According to r2SCAN, Cd5TeSe4 (space group I-4m2) has an electronic permittivity by r2SCAN of 6.84.